Within rev-vdW-DF2, the reaction Co(acac)* + H* → Co* + Hacac* on Co(0001) (Hacac: acetylacetone (enol), acac: acetylacetonate) (remark: this method puts whole depositions too far uphill) is found to have a ΔE of reaction with adsorbates at infinite separation of 0.79 eV.

Within rev-vdW-DF2, the dissociation step HBr(a) → Br(a) + H(a) on TiAl(110) (γ phase, Al termination) (remark: not checked against measurements) is found to have a ΔE of reaction with adsorbates at infinite separation of -1.72 eV.

The reaction [C4H10O3P]H* + Hf(NMe2)4 → [C4H10O3P]Hf(NMe2)3* + HNMe2 (Hf(NMe2)4 = tetrakis(dimethylamido)hafnium) at a full inhibitor layer of butylphosphonic acid (bound by BuPO3H2 + OH* → PC4H10O3* + H2O; 4.5 per nm²), less one molecule per cell, on hydroxylated (-111) surface of monoclinic ZrO2, with 4.5 bridging OH groups per nm² (surface cell area 1.33 nm²) was studied in HSE06-D3(BJ)//r2SCAN+rVV10 (remark: not checked against measurements; a chelated product may be lower; the reference layer relaxed to a lower form), where its reaction energy to the adsorbed products, relative to the separated reactants equals -1.86 eV and its reaction energy to the fully separated products, referenced to the separated reactants equals -1.15 eV.

Within r2SCAN+rVV10, the reaction [Cl]* + Ru(EtCp)2 → EtCp* + [Cl]Ru(EtCp) (Ru(EtCp)2 = bis(ethylcyclopentadienyl)ruthenium) at a full inhibitor layer of chlorotrimethylsilane (bound by SiMe3Cl → SiC3H9* + Cl*; 2.2 per nm²) on pristine (100) surface of TiN (surface cell area 1.78 nm²) (remark: not checked against measurements; the reference layer relaxed to a lower form) is found to have a reaction energy to the fully separated products, referenced to the separated reactants of 3.89 eV.

Within optB88-vdW//r2SCAN+rVV10, the reaction O-H* + MoCl5 → O-MoCl4* + HCl at a full inhibitor layer of 1-octanethiol (bound by OctSH + OH* → C8H17S* + H2O; 4.5 per nm²), less one molecule per cell, on amorphous Al2O3 film surface with an areal OH density of 7.2/nm² (surface cell area 1.11 nm²) (remark: not checked against measurements; one patch of a glass that a learned potential made; the slab has a lower form) is found to have a reaction energy to the fully separated products, referenced to the separated reactants of 1.06 eV.

the reaction Mo(cyclo[CCHCHCHCHCH])* → Mo* + cyclo[CCHCHCHCHCH]* on Mo(111) was studied in r2SCAN+rVV10//rev-vdW-DF2 (remark: this method puts whole depositions too far uphill), where its ΔE of reaction with adsorbates at infinite separation equals 0.70 eV.

Al(N(CH3)2)(acac)* → Al(N(CH3)2)* + acac* on Al/Rh-terminated RhAl(110) (acac: acetylacetonate) was studied in RPBE//rev-vdW-DF2 (remark: this method puts whole depositions too far uphill), where its ΔE of reaction with adsorbates at infinite separation equals 1.44 eV.

H2O* + O* → 2 OH* on the Al-terminated Al3Ta(110) surface was studied in r2SCAN+rVV10//rev-vdW-DF2 (remark: not checked against measurements), where its ΔE of reaction with adsorbates at infinite separation equals -0.84 eV.